First-principles data

r²SCAN+rVV10 predicts that tetragonal Hg24Zn7ReSe32 (mercury zinc rhenium selenide) (space group I-42m, No. 121) has a density of 7.59 g/cm³, an energy above the convex hull of competing phases of 70 meV atom⁻¹, a crystal binding energy relative to isolated atoms of 2.25 eV/atom and a D(E_F) of 0.05 per eV per atom.

r²SCAN predicts that cubic Li-Pd-Pt compound LiPd6Pt (space group Fm-3m, No. 225) has a density of 11.95 g/cm³, an energy above the convex hull of competing phases of -8 meV atom⁻¹, a crystal binding energy relative to isolated atoms of 4.18 eV/atom and a D(E_F) of 1.33 per eV per atom.

r²SCAN predicts that monoclinic Lu2Te4O11 (space group C2/c, No. 15) has a density of 7.16 g/cm³, an energy above the convex hull of competing phases of -6 meV atom⁻¹ and a crystal binding energy relative to isolated atoms of 4.85 eV/atom.

r²SCAN predicts that triclinic Sc11Ga20CrO48 (scandium gallium chromium oxide) (space group P1, No. 1) has a density of 5.26 g/cm³, an energy above the convex hull of competing phases of 69 meV atom⁻¹ and a crystal binding energy relative to isolated atoms of 5.65 eV/atom.

r²SCAN+rVV10 predicts that tetragonal Ag2MgGeS4 (space group I-4, No. 82) has a density of 4.15 g/cm³, an energy above the convex hull of competing phases of 18 meV atom⁻¹ and a crystal binding energy relative to isolated atoms of 3.70 eV/atom.

r²SCAN+rVV10 predicts that Ti6Pd7Al16 (space group Fm-3m) has a density of 5.45 g/cm³, an energy above the convex hull of competing phases of 19 meV atom⁻¹, a crystal binding energy relative to isolated atoms of 4.82 eV/atom and a D(E_F) of 0.28 per eV per atom.

r²SCAN gives orthorhombic YZr2N3 (yttrium zirconium nitride) (space group Immm, No. 71) a density of 6.79 g/cm³, an energy above the convex hull of competing phases of 31 meV atom⁻¹, a crystal binding energy relative to isolated atoms of 6.91 eV/atom and a D(E_F) of 0.27 per eV per atom.

r²SCAN predicts that Lu4HfN5 (space group I4/mmm) has a density of 12.27 g/cm³, an energy above the convex hull of competing phases of 22 meV atom⁻¹, a crystal binding energy relative to isolated atoms of 6.81 eV/atom and a D(E_F) of 0.12 per eV per atom.

r²SCAN gives tetragonal Zr-In compound Zr2In3 (space group P4/m, No. 83) a density of 7.90 g/cm³, an energy above the convex hull of competing phases of -6 meV atom⁻¹, a crystal binding energy relative to isolated atoms of 4.14 eV/atom and a D(E_F) of 0.51 per eV per atom.

r²SCAN gives tetragonal Ti-Rh-Al compound Ti2RhAl (space group I4/mmm, No. 139) a density of 6.11 g/cm³, an energy above the convex hull of competing phases of 145 meV atom⁻¹, a crystal binding energy relative to isolated atoms of 5.19 eV/atom and a D(E_F) of 0.74 per eV per atom.

r²SCAN predicts that Zr6C5H (space group C2/m) (no spin) has a density of 6.42 g/cm³, a crystal binding energy relative to isolated atoms of 7.18 eV/atom and a D(E_F) of 0.28 per eV per atom.

r²SCAN+rVV10 gives monoclinic LiGeSbTe3 (space group Cm, No. 8) a density of 5.78 g/cm³, an energy above the convex hull of competing phases of 30 meV atom⁻¹ and a crystal binding energy relative to isolated atoms of 2.99 eV/atom.

r²SCAN gives tetragonal Ca2PbN2 (calcium lead nitride) (space group P4_2/mbc, No. 135) a density of 5.87 g/cm³, an energy above the convex hull of competing phases of 87 meV atom⁻¹, a crystal binding energy relative to isolated atoms of 3.94 eV/atom and a D(E_F) of 0.06 per eV per atom.

r²SCAN gives orthorhombic Ga10Ge2O19 (space group Cmc2_1, No. 36) a density of 5.03 g/cm³, an energy above the convex hull of competing phases of 60 meV atom⁻¹ and a crystal binding energy relative to isolated atoms of 4.88 eV/atom.

r²SCAN+rVV10 predicts that LuMgCrS4 (space group Imma) has a density of 4.31 g/cm³, an energy above the convex hull of competing phases of 50 meV atom⁻¹ and a crystal binding energy relative to isolated atoms of 4.86 eV/atom.

r²SCAN+D4 predicts that orthorhombic CdSiAsP (space group I2_12_12_1, No. 24) has a density of 4.59 g/cm³ and an energy above the convex hull of competing phases of 6 meV atom⁻¹.

r²SCAN predicts that hexagonal Lu-Hg-Tl compound Lu3Hg5Tl (space group P6_3/mcm, No. 193) has a density of 13.65 g/cm³, an energy above the convex hull of competing phases of 27 meV atom⁻¹, a crystal binding energy relative to isolated atoms of 2.27 eV/atom and a D(E_F) of 0.46 per eV per atom.

r²SCAN+rVV10 predicts that orthorhombic Si2(CN2)N2 (space group Aea2, No. 41) has a density of 2.25 g/cm³, an energy above the convex hull of competing phases of 101 meV atom⁻¹ and a crystal binding energy relative to isolated atoms of 6.02 eV/atom.

r²SCAN gives LuInO3 (space group P63cm) a density of 8.29 g/cm³, an energy above the convex hull of competing phases of 33 meV atom⁻¹ and a crystal binding energy relative to isolated atoms of 5.87 eV/atom. As measured, LuInO3 (P63cm) has a density of 8.3 g/cm³.

r²SCAN predicts that orthorhombic Mg-Co-Ni compound MgCoNi (space group Imma, No. 74) has a density of 5.96 g/cm³, an energy above the convex hull of competing phases of 31 meV atom⁻¹, a crystal binding energy relative to isolated atoms of 3.76 eV/atom and a D(E_F) of 0.52 per eV per atom.

r²SCAN predicts that NaCl-type ThS has a density of 9.35 g/cm³, an energy above the convex hull of competing phases of -123 meV atom⁻¹, a crystal binding energy relative to isolated atoms of 6.46 eV/atom and a D(E_F) of 0.63 per eV per atom. In the lab, it shows a density of 9.57 g/cm³ (NaCl type) and a cohesive energy of 6.55 eV per atom (heat of atomization).

r²SCAN gives orthorhombic Ac-Cu-In compound AcCuIn4 (space group Cmcm, No. 63) a density of 8.33 g/cm³, an energy above the convex hull of competing phases of 14 meV atom⁻¹, a crystal binding energy relative to isolated atoms of 3.23 eV/atom and a D(E_F) of 0.33 per eV per atom.

r²SCAN predicts that β-CaCr2O4 has a density of 4.84 g/cm³, an energy above the convex hull of competing phases of -67 meV atom⁻¹ and a crystal binding energy relative to isolated atoms of 5.64 eV/atom. Experimentally, CaCr2O4 (Pnma) has a density of 4.87 g/cm³ (β).

r²SCAN predicts that SrAg2GeS4 (space group I-42m) has a density of 4.65 g/cm³, an energy above the convex hull of competing phases of -19 meV atom⁻¹ and a crystal binding energy relative to isolated atoms of 3.78 eV/atom. When it is measured, the density is 4.688 g/cm³ (tetragonal, calculated from X-ray cell).